At the r2SCAN ΔSCF level, the oxygen vacancy next to a silicon atom occupying an yttrium lattice site in cubic yttrium oxide (charge +3, on the Y site with 6 O at 2.25 to 2.33 Å, atom: Si with 4 O at 1.67 to 1.69 Å, part of the defect) (remark: such values missed their lab check; the frozen core may make Si's shifts 10 to 20% too large) shows a Si 2p core-level shift with respect to Si_Y in the +1 charge state of 0.48 eV, an initial-state contribution to the Si 2p core-level shift relative to substitutional Si on the Y site in charge state +1 of 0.45 eV and a core-hole screening contribution to the Si 2p binding-energy shift with respect to substitutional Si_Y with charge +1 of 0.03 eV.